Calculated properties

According to r2SCAN meta-GGA, B_{P} in 3C-gallium phosphide (remark: this charge state isn't settled) has a distance from the B atom to its nearest neighbour, Ga (charge 0) of 2.07 Å and a displacement of the B atom from the lattice site (charge 0) of 0.04 Å.
According to r²SCAN ΔSCF on r²SCAN+rVV10 geometries, a C atom (in C3H9Si; bonded to 3 H and Si; one of 3 alike) of reacted SiHMe3 (split into C3H9Si (on Co) and H (on Co and Si)) on Si-terminated bare CoSi2(111) surface (outermost trilayer Si-Co-Si) (coverage 0.91 per nm²) (remark: its lab check passed, but had no case like this; other products may be lower) has a core-level C 1s binding energy (from the Fermi level, calibrated to one measured line) of 283.01 eV.
At the r²SCAN+rVV10 level, parallel bilayer MoSe2 on the sliding pathway with initial state AbA BcB and final state AbA CaC (under a vertical pressure of 2 GPa, sites lettered from the bottom, anions in capitals) (remark: not checked against measurements) shows a 2D elastic constant C11 of one layer of 121.0 N/m and a 2D elastic constant C12 of one layer of 28.0 N/m.
At the r²SCAN-D4/SMD//B3LYP-D4 level, the aqueous oxidation of the Si-C bond of Si(OH)3-CH2SiH3 (a cluster model of SiC or SiCO) by H2SO5 (3 further explicit waters, etchant at 1 mol/L, its parts already together, multistep oxidation) (remark: this method missed its lab check) shows a Gibbs energy of the reactant complex relative to the separated reactants (25 °C) of 6.8 kJ/mol, a Gibbs energy of the first transition state relative to the separated reactants (Si-O forms and 2 H transfers, 25 °C) of 59.7 kJ/mol, a Gibbs energy of the intermediate relative to the separated reactants (adduct, 25 °C) of 50.5 kJ/mol, a Gibbs energy of the second transition state relative to the separated reactants (C-O forms, Si-C breaks, O-O breaks and H transfer, 25 °C) of 90.1 kJ/mol and a Gibbs energy of the product complex relative to the separated reactants (25 °C) of -302.4 kJ/mol.
At the RPBE ΔSCF on r²SCAN+rVV10 geometries level, a surface Mo atom (bonded to 10 Mo, and to N of the adsorbate; 0.1 Å above the adsorbate-free surface's top heavy atom; one of 2 alike) beside intact adsorbed 1,2,4-triazole on bare Mo(110) slab (coverage 0.89 per nm²) (remark: its lab check passed, but had no case like this) shows a core-level Mo 3d5/2 binding energy (from the Fermi level, calibrated to one measured line) of 227.80 eV and a core-level Mo 3d5/2 binding-energy shift (relative to the substrate's own line) of -0.09 eV.
At the r2SCAN meta-GGA level, magnesium atom replacing nickel at the Σ3 [1-10](112) symmetric tilt grain boundary in NiAl of CsCl type (substituting on the most compressed Ni site, one solute atom per 0.80 nm²) (remark: not checked against measurements) shows a segregation energy from a substitutional site in bulk NiAl (negative if bound) of 0.18 eV.
According to RPBE//rev-vdW-DF2, the reaction Al(CH3CH(CH2)CH3)2(N(CH3)2)* → Al(CH3CH(CH2)CH3)2* + N(CH3)2* on Al-terminated Al3Ti(110) (remark: this method puts whole depositions too far uphill) has a reaction energy (each species adsorbed separately) of -0.27 eV.
At the rev-vdW-DF2 level, COH* → CO* + H* on the Si-terminated tetragonal MoSi2(112) surface (remark: this method missed its lab check) shows an activation barrier from the adsorbed reactant of 0.85 eV.
At the r2SCAN meta-GGA level, an In atom (bonded to 6 O at 2.13 to 2.36 Å) in a-InGaZnO4 (cooling rate 3 K/ps) (defect-free, quenched sample 4) (remark: such values missed their lab check, which had only other elements; a learned potential made the glass) shows a quadrupole coupling C_Q of ¹¹⁵In of 246 MHz and a field-gradient asymmetry η of 0.08.
According to scalar-relativistic r²SCAN, an isolated K⁰–Ga⁰ atom pair (lowest electronic state found, positive if the Ga end is positive) has a dipole moment (1.8 Å apart) of -6.88 D, a dipole moment (2 Å apart) of -6.90 D, a dipole moment (2.2 Å apart) of -7.06 D, a dipole moment (2.4 Å apart) of -7.39 D, a dipole moment (2.6 Å apart) of -7.87 D and a dipole moment (2.8 Å apart) of -5.60 D.
At the PBEsol on HSE06 geometries level, a regular C-C bond with added H (charge 0; spin moment 1 μB; 1.0 Å into the 4H-SiC from the interface at the Si face (0001) of 4H-SiC; nearest its centre are C at 0.7 Å, C at 1.2 Å and H at 1.3 Å) in a stack of SiO2 on the polar faces of 4H-SiC (model 4) (remark: atoms' shifts narrowly missed their lab check; one small model of the interface; the passivant doesn't stay bonded at the defect; the named bond stays whole, and another breaks) shows an initial-state C 1s binding-energy shift caused by the defect (one atom 0.7 Å from the defect's centre) of -0.80 eV, an initial-state C 1s binding-energy shift caused by the defect (one atom 1.2 Å from the defect's centre) of 0.01 eV, an initial-state C 1s binding-energy shift caused by the defect (one atom 2.0 Å from the defect's centre) of 0.00 eV, an initial-state C 1s binding-energy shift caused by the defect (one atom 2.3 Å from the defect's centre) of -1.18 eV, an initial-state Si 2p binding-energy shift caused by the defect (one atom 2.5 Å from the defect's centre, the lower in value of 2 sorts there) of 0.07 eV and an initial-state Si 2p binding-energy shift caused by the defect (one atom 2.5 Å from the defect's centre, the higher in value of 2 sorts there) of 0.13 eV.
According to ωB97M-V//ωB97X-D3(BJ), the gas-phase dissociative ionization e⁻ + SiF3(Me-amd) → SiF2(Me-amd) + F⁺ + 2 e⁻ (Me-amd: N,N'-dimethylacetamidinato) (remark: not checked against measurements) has a thermochemical threshold energy at 0 K of 24.39 eV.
At the transition-state theory on optB88-vdW//r²SCAN+rVV10 level, the reaction Ru(EtCp)2 → C14H17Ru* + H* (by C-H scission; Ru(EtCp)2 = bis(ethylcyclopentadienyl)ruthenium) at a full inhibitor layer of trimethoxy(propyl)silane (bound by Si(nPr)(OMe)3 → SiC6H15O3* + ½ H2; 1.9 per nm²) on Ru(0001) (clean surface) (1.57 nm² cell, gas at 10 Pa) (remark: not checked against measurements; an unconfirmed saddle; with estimated vibrations) shows a Arrhenius activation energy of the reaction from the adsorbed state (250 °C) of 1.97 eV, a log10 of the rate constant of the reaction from the adsorbed state in s⁻¹ (250 °C) of -6.2, a log10 of the reverse rate constant in s⁻¹ (250 °C) of 1.9 and a log10 of the reaction probability per collision (250 °C) of -15.1.
According to HSE06 on r²SCAN geometries, an O atom (bonded to 1 In and 3 Zn; 3.85 Å from the defect) at an O vacancy holding two H (charge +2; as one H on metal and a hydroxyl; the missing O was bonded to 2 In and 2 Zn; nearest metals Zn at 2.0 Å, In at 2.1 Å, In at 2.6 Å, Zn at 3.0 Å and Zn at 3.0 Å) in amorphous indium-zinc oxide (1:2 In:Zn) (remark: such values missed their lab check; a learned potential made the glass) has a quadrupole coupling C_Q of ¹⁷O of 3.24 MHz.
According to LAK on r²SCAN geometries, a Ga atom (bonded to 4 O; to 5 O without the defect; 3.46 Å from the defect) at an O vacancy (charge 0; the missing O was bonded to 2 In and 1 Ga; nearest metals Ga at 1.5 Å, In at 1.7 Å, In at 2.7 Å, Ga at 3.1 Å and Ga at 3.2 Å) in amorphous indium-gallium oxide (1:1 In:Ga) (remark: such values missed their lab check; a learned potential made the glass) has a quadrupole coupling C_Q of ⁷¹Ga of -16.5 MHz.
According to scalar-relativistic MP2, an isolated F⁰–Ti⁰ atom pair (lowest electronic state found, relative to the separate atoms) (remark: not checked against measurements) has an interaction energy (0.9 Å apart) of 46.23 eV, an interaction energy (1 Å apart) of 27.20 eV, an interaction energy (1.1 Å apart) of 14.50 eV, an interaction energy (1.2 Å apart) of 6.046 eV, an interaction energy (1.3 Å apart) of 0.650 eV and an interaction energy (1.4 Å apart) of -2.560 eV.
According to r²SCAN+rVV10, the reaction [CH3S]* + Hf(NMe2)4 → NMe2* + [CH3S]Hf(NMe2)3 (Hf(NMe2)4 = tetrakis(dimethylamido)hafnium) at a full inhibitor layer of methanethiol (bound by MeSH + OH* → CH3S* + H2O; 3.3 per nm²) on OH-terminated amorphous HfO2 (6.7 OH nm⁻²) (1.19 nm² cell) (remark: not checked against measurements; one patch of a glass that a learned potential made) has a reaction energy (from the separated reactants to the adsorbed products) of -0.90 eV.
According to r²SCAN+rVV10, the reaction Mo(MeCp)(CO)2(NO) → Mo(MeCp)(CO)(NO)* + CO (Mo(MeCp)(CO)2(NO) = dicarbonyl(methylcyclopentadienyl)(nitrosyl)molybdenum) at a full inhibitor layer of acetylacetone (enol) (bound by Hacac + OH* → C5H7O2* + H2O; 3.6 per nm²), less one molecule per cell, on amorphous Al2O3 with 7.2 OH per nm² (1.11 nm² cell) (remark: one patch of a glass that a learned potential made; the slab has a lower form) has a Bader charge of the reacting O atom at the transition state of -1.33 e, a Bader charge of the reacting Mo atom at the transition state of 1.65 e and a Bader charge of the reacting C atom at the transition state of 1.06 e.
According to RPBE//r²SCAN+rVV10, the etch step (*Si)3Si(CH3) + H2O(g) + H2O(g) → (*Si)2Si(CH3)(OH) + *SiH + H2O(g) (H2O breaking the Si-Si back bond, with a second H2O as the proton's relay) on slab of Si(111) in which every first-layer atom is bonded to one CH3 (1.15 nm² cell) (remark: not checked against measurements) has a co-adsorption energy of both molecules before reaction (negative if bound) of -0.09 eV, a reaction energy (from the separated reactants to the separated products) of 1.59 eV, a reaction energy (from the separated reactants to the adsorbed products, before desorption) of 1.54 eV and a desorption energy of the gaseous product of 0.05 eV.
According to r2SCAN meta-GGA, an O atom (bonded to 1 In and 3 Zn; 3.07 Å from the defect) at an O vacancy (charge 0; the missing O was bonded to 1 In and 2 Ga; nearest metals Ga at 1.5 Å, Ga at 1.6 Å, In at 2.3 Å, Zn at 3.1 Å and Ga at 3.4 Å) in a-In–Ga–Zn–O with cation ratio In:Ga:Zn = 1:1:2 (remark: such values missed their lab check; a learned potential made the glass) has a quadrupole coupling C_Q of ¹⁷O of -2.17 MHz and a field-gradient asymmetry η of 0.40.
At the ωB97M-V//ωB97X-D3(BJ) level, gaseous MnCp2⁻ (anion of: bis(cyclopentadienyl)manganese) shows a ground-state spin multiplicity of 1.
According to ωB97M-V//ωB97X-D3(BJ), the gas-phase dissociation MoCl4(OtBu)⁺ (rearranged) → MoCl3(OtBu)⁺ + Cl (remark: not checked against measurements) has a dissociation energy at 0 K of 1.95 eV.
At the r²SCAN+rVV10 level, Ni adatom on freestanding 1H-MoS2 (monolayer) with one Mo atom substituted by Nb (remark: this method missed its lab check) shows a binding energy (at its deepest site, against the free atom, positive if bound) of 3.83 eV, an energy relative to bulk Ni (at its deepest site) of 1.02 eV and an energy relative to an adatom on the pristine sheet (at its deepest site) of -0.56 eV.
At the DD-PBE0 level, hydrogen interstitial (H_i) in amorphous Ga-Zn oxide with Ga:Zn = 2:1 (168-atom sample no. 6, Fermi level at the conduction band minimum, against ½H2) (remark: a learned potential made the glass; the activation energy is too high, to judge by measurements) shows a lowest formation energy plus long-range migration barrier (charge +1) of 1.73 eV.
At the r2SCAN meta-GGA level, the threading edge (a-type) dislocation in InN [P63mc] (Burgers vector 1/3⟨11-20⟩, line along [0001], glide plane (1-100), core structure: 5/7 ring, dipole array with cores 19 Å apart) (remark: not checked against measurements; the cell has little or no gap, so it may not be converged) shows a shortest In-N bond (at the core) of 2.10 Å, a longest In-N bond (at the core) of 2.32 Å, a In-In bond length (at the core) of 2.57 Å and a N-N bond length (at the core) of 1.52 Å.
At the TASK on r²SCAN geometries level, SiGe (F-43m) at 6.25% C occupancy of the Si site (1.5×10²¹ C atoms per cm³) (ordered alloy, periodic array of neutral dopants, at the undoped r2SCAN lattice, no spin-orbit coupling) (remark: not checked against measurements) shows an energy of the conduction valley at L relative to the band edge (undoped host) of 0.541 eV.
At the scalar-relativistic CCSD(T) level, an isolated V⁰–I⁰ atom pair (lowest electronic state found, head-on collision, by centre-of-mass energy) (remark: not checked against measurements) shows a distance of closest approach (at 1 eV) of 1.951 Å, a distance of closest approach (at 3 eV) of 1.861 Å, a distance of closest approach (at 10 eV) of 1.675 Å, a distance of closest approach (at 30 eV) of 1.436 Å, a distance of closest approach (at 100 eV) of 1.139 Å and a distance of closest approach (at 300 eV) of 0.872 Å.
At the HSE06 on r²SCAN+rVV10 geometries level, polar orthorhombic (Pca21) Hf0.5Zr0.5O2 with La on 6.25% of the cation sites and compensating vacancies on 1.56% of the O sites ((111) film at -3% biaxial strain, one quasi-random Hf15Zr15La2O63 cell, uniform polarization reversal with the polar and spacer layers swapping roles) (remark: not checked against measurements) shows a switching barrier of 34.7 meV per formula unit.
At the DFT (PBEsol) level, S_{O} in monoclinic gallium oxide (threefold (two octahedral Ga neighbors) O site, neutral) shows a distance from S to Ga (the nearest Ga) of 2.18 Å, a stretching force constant between S and Ga (the nearest Ga) of 10.6 eV/Å², a distance from S to Ga (the 2nd to 3rd nearest Ga) of 2.27 Å and a stretching force constant between S and Ga (the 2nd to 3rd nearest Ga) of 7.1 eV/Å².
At the DD-r²SCAN level, S_{O}–V_{O} in alpha-quartz silica (net spin 1 μB at charge +1 and 0 μB at charge 0, in a metastable form at charge +1) (remark: one charge is never the lowest (negative U); such barriers missed their lab check, and real ones can be far lower) shows a Marcus capture barrier (hole capture at charge 0) of 1.00 eV.
At the HISS level, molecular O2 at an interstitial site in a-In-Ga-O (In:Ga atomic ratio 1:2) (at a site beside a void where it rests at charge 0 as a triplet O2 molecule, with O bonded to no metal, and O bonded to no metal) (remark: a learned potential made the glass; not checked against measurements, and a related check on crystals missed; one site in one model) shows an effective correlation energy U of 1.01 eV.
According to HSE06 on r²SCAN geometries, the (6,2) 2SSF on (0001) in SiC (silicon carbide) [P63mc] (4H polytype, Zhdanov numbers counted towards the Si face, under 2% compressive biaxial strain in the plane) (remark: not checked against measurements) has a fault energy of 28.6 mJ/m².